DFT results

PtTiGa (P63/mmc) by MACE-MPA-0 (machine-learned potential) → V/N 16 Å3/atom